Computed values

scission of surface-bound Ir(CH2CHCH2)2(CH2CCH2) into surface-bound Ir(CH2CHCH2)2 and CH2CCH2 on Ir(211) by rev-vdW-DF2 -> Ir–C distance in the transition state, breaking bond 2.39 Å, transition-state imaginary-mode wavenumber with immobile slab atoms, sign dropped 25 cm^-1, net adsorbate charge at the transition state from Bader analysis -0.43 e, ZPVE correction to the forward barrier height -0.01 eV